Simulation summary

Within GGA-PBEsol, skutterudite YRu4P12 is found to have a formation energy per atom of -0.73 eV/atom.

Within HSE, the (100) surface of Pb4SnSe5 (C2/m) (18.6 Å film) is found to have a computed bandgap of 0.75 eV.